crystal & symmetry & case & theory & remark & result \\
\hline
alpha-quartz SiO2 & P3221 & B on Si's site next to S on O's site, charge +2, C1 symmetry, local vibrational mode: the 2nd highest of 2, mainly a stretch of O-B & RPBE at r²SCAN's lattice & its lab check passed, but had no case like this; may lie within the host's longitudinal optical band & harmonic frequency 1240 1/cm \\
Si(110) with adsorbed H covering the rest of the surface & - & band of the bend of H bonded to two Si (one mode per cell) at the reacting site after the step SiH3* → SiH* + H2(g) (at two bonded surface atoms (Si-SiH3 and Si-H)), lateral cell size 1.3 nm² & r²SCAN+rVV10 & the product may have lower forms & harmonic vibrational frequency 684 1/cm; vibrational wavenumber in the harmonic approximation with hydrogen exchanged for deuterium 495 1/cm \\
β-Si3N4(0001) with 6.0 NH2 and 6.0 NH per nm² & - & band of the rock of CH3 bonded to Si (mixed with the antisymmetric Si-C stretch of CH3 bonded to Si; the 2nd highest in wavenumber of 3 such; 2 modes per cell) at the reacting site after the step N-H* + SiMe3Cl → N-SiMe3* + HCl, 1.5 nm² cell & rev-vdW-DF2 & such values missed their lab check in r2SCAN+rVV10; the product may have lower forms & intensity-weighted mean harmonic frequency 757 1/cm \\